{"formula": "HfZrSeO5", "sg": "Pm", "xc": "rSCAN", "calculated band gap [eV]": 1.17}